Computed values

We ran r²SCAN ΔSCF on an O atom (neighbours Zn at 1.99 Å (which has 4 O), Zn at 2.00 Å (4 O), Ga at 2.06 Å (5 O), In at 2.25 Å (5 O); 2.3 Å from the defect) at an O vacancy (charge +2; the missing O was bonded to 1 In, 1 Ga and 2 Zn; nearest metals Zn at 1.8 Å, Zn at 1.8 Å, Ga at 2.7 Å, In at 3.0 Å and Zn at 3.0 Å) in amorphous phase of InGaZnO₄ (3 K/ps quench) (remark: not checked against measurements; a learned potential made the glass; includes a lasting rearrangement of the glass; without the cell's charged background, about 0.2 eV higher per unit of positive charge) and found that its core-electron binding energy shift ΔCEBE of O 1s from the O mean in the defect-free film is 0.44 eV. We ran PBEsol ΔSCF on HSE06 geometries on an O atom (bonded to 3 Hf at 2.02 to 2.09 Å; 2.9 Å from the defect's centre; 3.2 Å into the monoclinic HfO2 from the interface) at an O vacancy with added 2 H (charge -2; 1.2 Å into the monoclinic HfO2 from the interface) in a stack of m-HfO₂(001) on a-SiO₂ (remark: atoms' shifts narrowly missed their lab check; one small model of the interface) and found that its O 1s core-level shift relative to the mean binding energy inside the defect-free monoclinic HfO₂ is -0.38 eV, its initial-state contribution to the O 1s core-level shift relative to the average line inside defect-free monoclinic HfO₂ is -0.33 eV and its final-state component of the O 1s CLS vs. the mean line in the interior of pristine m-HfO₂ is -0.05 eV. We ran r²SCAN ΔSCF on a hydroxyl's O at an O vacancy holding two H (charge +2) in non-crystalline In-Zn oxide of metal composition In:Zn = 1:1 (remark: a learned potential made the glass; without the cell's charged background, about 0.2 eV higher per unit of positive charge; some sites aren't minima in HSE06) and found that its site-averaged O 1s CLS (4 sites, site BE minus mean O BE in the defect-free film) is 1.48 eV, its lowest O 1s core-level shift among 4 sites, relative to the mean O 1s binding energy of the defect-free film is 1.31 eV and its O 1s chemical shift with respect to the average O 1s binding energy in the defect-free film, highest of 4 sites is 1.88 eV. When an added O atom (bonded to 5 Ti at 2.12 to 2.22 Å; in the electrode's outer plane) at O on N's site (in the electrode's outer plane) in a stack of monoclinic HfO2(010) between TiN(001) electrodes is calculated with PBEsol ΔSCF on r²SCAN geometries (remark: atoms' shifts narrowly missed their lab check; one small model of the interface; the stack has a lower, rebuilt form; the shift's zero is unsure by a few tenths of an eV), the O 1s XPS chemical shift relative to the average binding energy 3–5.5 Å from the metal electrode in defect-free monoclinic HfO₂(010) is -0.39 eV, the initial-state term of ΔE_B(O 1s) relative to the mean E_B at 3–5.5 Å from the metal in defect-free monoclinic HfO₂(010) is 0.44 eV and the O 1s ΔBE, final-state part (ref. mean line 3–5.5 Å from the metal in defect-free m-HfO₂(010)) is -0.83 eV. We ran r²SCAN ΔSCF on an O atom (neighbours In at 2.07 Å (which has 6 O), In at 2.15 Å (6 O), In at 2.26 Å (6 O)) in non-crystalline In-Ga oxide of metal composition In:Ga = 3:1 (quenched, defect-free, sample ID 2) (remark: not checked against measurements; a learned potential made the glass) and found that its core-electron binding energy shift ΔCEBE of O 1s from the O mean in the defect-free film is -0.73 eV. We ran r²SCAN ΔSCF on an O atom (neighbours Ga at 1.87 Å (which has 5 O), In at 2.09 Å (6 O), In at 2.19 Å (5 O)) in amorphous In-Ga-Zn oxide (In:Ga:Zn = 10:1:1) (defect-free, quenched sample 3) (remark: not checked against measurements; a learned potential made the glass) and found that its core-electron binding energy shift ΔCEBE of O 1s from the O mean in the defect-free film is 0.03 eV. When an O atom (neighbours Ga at 1.85 Å (which has 5 O), Zn at 1.91 Å (4 O), In at 2.13 Å (7 O)) in amorphous In-Ga-Zn oxide (In:Ga:Zn = 1:2:1) (defect-free, quenched sample 2) is calculated with LAK ΔSCF on r²SCAN geometries (remark: not checked against measurements; a learned potential made the glass), the core-electron binding energy shift ΔCEBE of O 1s from the O mean in the defect-free film is -0.68 eV. When an O atom (neighbours Ga at 1.88 Å (which has 5 O), In at 2.03 Å (5 O), In at 2.15 Å (6 O); 2.77 Å from the defect) at interstitial H (charge -1; as H on metal; nearest metals Zn at 1.8 Å, In at 1.8 Å, In at 2.8 Å, Ga at 2.9 Å and In at 3.0 Å) in amorphous multicomponent oxide with In, Ga and Zn cations in a mole ratio of 4:1:1 is calculated with r²SCAN ΔSCF (remark: not checked against measurements; a learned potential made the glass; usually not the lowest form at this charge; without the cell's charged background, about 0.2 eV higher per unit of positive charge), the core-electron binding energy shift ΔCEBE of O 1s from the O mean in the defect-free film is -0.04 eV.